DFT results

According to PBEsol+D3(BJ), Au2C3SeS2 (P-1) (remark: doubtful: it includes the strain energy of another functional's geometry) has an alloy formation enthalpy from the P-1 parent compounds Au2C3S3 and Au2C3Se3 of -0.483 meV atom⁻¹.

At the PET-OMAD-S (machine-learned potential) level, Au4C6Se3S3 (P1) (remark: doubtful: the cell and its end members may not have kept one structure) shows an alloy formation enthalpy from the P-1 parent compounds Au2C3S3 and Au2C3Se3 of 2.984 meV atom⁻¹.